At the r2SCAN meta-GGA level, diffusion of Zn along the (101̄2)[12̄10] symmetric tilt GB in hcp Ru (remark: this method missed its lab check; may depend on the cell's width) shows an activation energy in the easiest direction minus the bulk value of -1.20 eV and an activation enthalpy of s·δ·D_gb relative to volume diffusion, lowest-energy direction of -1.76 eV. According to RPBE, Si diffusion along the Σ = 9 (114)[11̄0] symmetric tilt boundary in body-centered cubic Mo (remark: the same calculation in r2SCAN missed its lab check; may depend on the cell's width) has an activation energy in the easiest direction minus the bulk value of -1.82 eV and an activation enthalpy of s·δ·D_gb relative to volume diffusion, lowest-energy direction of -3.00 eV. According to RPBE, in-plane diffusion of Mg in the Σ = 7 (321)[1̄11] symmetric tilt grain boundary of Al (fcc) (remark: the same calculation in r2SCAN missed its lab check; may depend on the cell's width) has an activation energy in the easiest direction minus the bulk value of -0.09 eV and an activation enthalpy of s·δ·D_gb relative to volume diffusion, lowest-energy direction of -0.42 eV. At the GGA-PBEsol level, in-plane diffusion of Ru in the Σ = 7 (321)[1̄11] symmetric tilt grain boundary of Ir (fcc) (remark: the same calculation in r2SCAN missed its lab check; not relaxed in its magnetic state) shows an activation energy in the easiest direction minus the bulk value of -1.81 eV and an activation enthalpy of s·δ·D_gb relative to volume diffusion, lowest-energy direction of -1.84 eV.